formula, system, method, remark, ¹⁷O quadrupole coupling C_Q (eQV_zz/h) [MHz], η (EFG)
amorphous phase of InGaZnO₄ (3 K/ps quench), "O atom (of a hydroxyl; neighbours In at 2.17 Å (which has 6 O), In at 2.18 Å (6 O), In at 2.37 Å (4 O); H at 0.990 Å; 0.99 Å from the defect) at interstitial H (charge -1; as a hydroxyl; nearest metals Zn at 2.2 Å, In at 2.6 Å, Ga at 2.6 Å, In at 2.7 Å and In at 2.8 Å)", HSE06 on r2SCAN geometries, "such values missed their lab check; a learned potential made the glass; metals trap two of the electrons, and in HSE06 such forms are almost never as stable as charge +1; includes a lasting rearrangement of the glass", -5.09, 0.84